First-principles data

r²SCAN run on Cu₄CaP₂ [R-3m] finished: bulk modulus K = 101 GPa
r²SCAN run on BaGa2O3S [Imm2] finished: ΔE_f = -2.2 eV atom⁻¹
HSE run on double perovskite HoBa₂SbO₆ (remark: 4f levels left out) finished: calculated minimum direct band gap = 5.72 eV
HSE run on TbSbTe₃ [R3m] (remark: 4f levels left out) finished: calculated bandgap energy = 1.1 eV
r²SCAN run on CoYB₄ [Pbam] finished: total magnetic moment per atom = 0.0 μB/atom
r2SCAN+U, at the ground state's structure run on Al₂Sr₂SiO₇ [P2₁] finished: estimated E_C − E_5d(Ce³⁺) = 0.61 eV
r²SCAN run on W₈InCu₄Bi₃O₃₂(-211) surface [P-1] finished: E_vac − E_VBM = 5.4 eV
r2SCANh run on ScNbN2 [P63/mmc] finished: ΔE_f = -1.9 eV atom⁻¹